Ti2Nb2C3N(11-20) (R-3m) (film 7.7 angstroms in thickness) was studied in SevenNet-0 (machine-learned potential), where its surface energy equals 2.66 J/m2.
CoPd2Pt2Ni4 (Imm2) was studied in PBEsol, where its net magnetic moment equals 0.70 μB/atom.
Within DD-RSH-CAM, a gallium dopant on a boron site in Tl3BO3 (P63/m) (1 out of 4) is found to have a calculated widest gap near the Fermi level of 2.076 eV and a calculated gap between filled and empty levels of 2.076 eV.
A tin dopant on a gallium site (site 6 of 6) in Ga3PAsSb (Pm) (1 out of 12) was studied in PBEsol (remark: doubtful), where its substitution energy equals 1.11 eV.
Within HSE06, HfW2MoSi7As (Amm2) (intermediate pair configuration) (remark: doubtful: it includes the strain energy of another functional's geometry) is found to have an interaction energy of the pair (negative for attraction) of 0.067 eV.
TiNb2SiGe5 (C2) was studied in PBEsol, where its formation energy equals -0.51 eV/atom.
Ta4MoS3Se7 (Cm) was studied in r²SCAN+D3(BJ), where its density of states within about 0.4 eV of the Fermi level equals 0.521 states/eV per atom.
Within LDA, MoIr(110) (P4/mmm) (film 5.8 angstroms in thickness) is found to have a work function of 4.99 eV.
A phosphorus dopant on an oxygen site (next to 1 Hf, 2 La and 1 Sr) in SrLa2HfO6 (R3) (1 out of 18) was studied in PBEsol, where its net spin moment of the cell equals 1 μB and its largest spin moment on one atom equals 0.539 μB.
A lead dopant on a bismuth site in Ti6NbBi (Amm2) (1 out of 4) was studied in r2SCAN, where its substitution energy equals 0.15 eV.
Within r2SCAN, NiIn2GeO6 (R3) is found to have a lattice constant a of 5.246 Å and a lattice constant c of 13.76 Å.
Within PBEsol, Cd2HgSSe2(11-20) (P3m1) (film 6.4 angstroms in thickness) is found to have an ionization energy of 5.57 eV.